Calculated properties

- Ba4Zn3Fe2Si3O16 (space group P1): r2SCAN mean atomic volume 15 Å3/atom
- NbHf2O6 (space group P21/c): r2SCAN mean atomic volume 12 Å3/atom
- ZrPdCoO6 (space group Pc): r2SCAN+U mean atomic volume 10 Å3/atom
- IrCo2Mn (space group P4/mmm): r2SCAN net magnetization 2.2 Bohr magnetons per atom